Task: estimate the LDA result for BPd2 (space group Pnnm, no. 58) (+2.25% biaxial strain parallel to (001)).
Answer: calculated band gap 0.0 eV

Q: What does HSEsol give for Al4Ir5W (space group P4/mmm, no. 123)?
A: The volume is 13 Å³ per atom.

Task: estimate the HSE06 result for CrF6Ni (space group R-3, no. 148) (-2% biaxial strain parallel to (0001)).
Answer: volume 12 Å³ per atom

Task: estimate the GGA-PBEsol result for Al5Hf2Ir (space group C2/m, no. 12).
Answer: formation energy -0.4 eV per atom

Task: estimate the HSE06 result for AlGd2Rh3 (space group R-3m, no. 166) (P = 5 GPa).
Answer: volume 17 Å³ per atom

Q: What does GGA-PBEsol give for BSiTi3 (space group Cmcm, no. 63) (P = 6 GPa)?
A: The volume is 13 Å³ per atom.

Task: estimate the MACE-MPA-0 (machine-learned potential) result for Ag6MnTi (space group P4/mmm, no. 123).
Answer: shear modulus (Hill average) 22.82 GPa, Young's modulus (Hill average) 62.85 GPa, elastic constant C11 99.24 GPa, elastic constant C12 72.20 GPa, elastic constant C13 82.31 GPa and elastic constant C33 98.07 GPa

Task: estimate the vdW-DF3-opt2 result for Al3GaO4 (space group C2, no. 5) (biaxially strained by +2% in the (001) plane, cell otherwise fixed) (remark: doubtful).
Answer: electron effective mass 0.95 electron masses